First-principles data

formula & symmetry & case & functional & remark & net magnetic moment μ [μ_B/atom] \\
\hline
Sc$_2$Zr$_2$Ti$_3$MnP$_4$ & Cmm2, orthorhombic & - & r2SCAN+rVV10 & - & 0.14 \\
BaCoTaO$_5$(110) surface & C2/c, monoclinic & 10.6 Å slab & HSE03 & - & 0.50 \\
Ti2CoPd & P4/mmm & (110) surface, 7.9 Å film & r2SCAN+rVV10 & doubtful & 0.07 \\
Ba$_2$PtNi(11$\bar{2}$0) surface & R3m, rhombohedral & 4.3 Å slab & DFT-PBEsol & - & 0.00 \\
Mn$_2$Fe$_3$Co$_2$ & - & (110) film, ~11 Å thick, indexed on the ordered crystal's axes & DFT-r2SCAN & doubtful: the cell isn't fully relaxed & 2.63 \\
Rb₂NaRuF₆ & Fm3̄m & (110) surface plane, film thickness 9.0 Å & r2SCAN+D3(BJ) & - & 0.10 \\
MgCo$_5$Ga$_4$(110) surface & P4/mmm, tetragonal & 8.1 Å slab & HISS & - & 0.82 \\
Ti$_4$CoIr$_3$ & Cmmm, orthorhombic & - & HSE12 & - & 0.27 \\